RbGeBrF2 (P2_1/m) | r2SCAN+rVV10 | Br 4p electron count per atom (filled states) 5.5 | Br 4p-band center vs. VBM (occupied states) -1.43 eV | F 2p electron count per atom (filled states) 5.6 | F 2p-band center vs. VBM (occupied states) -3.95 eV
NaY2TaO6 (R3) | r2SCAN | shortest Ta–O distance 1.96 angstrom | shortest Y–O distance 2.18 angstrom | shortest Na–O distance 2.29 angstrom